Computed values

α-cristobalite SiO2(101) with 4.9 single silanols per nm², C atom (in C7H11HfO2; bonded to 3 H and O) of the adsorbed product of the step O-Hf(MeCp)2(OMe)* + H2O → O-Hf(MeCp)(OH)(OMe)* + MeCpH (earlier: Hf(MeCp)2Me(OMe) binds at O-H and loses Me as CH4), coverage 0.61 per nm² / PBEsol ΔSCF on r²SCAN+rVV10 geometries (remark: its lab check passed, but had no case like this; the product may have lower forms) / binding energy E_b of the carbon 1s level with respect to the vacuum level of the surface without adsorbates (calibrated to one measured line) 291.93 eV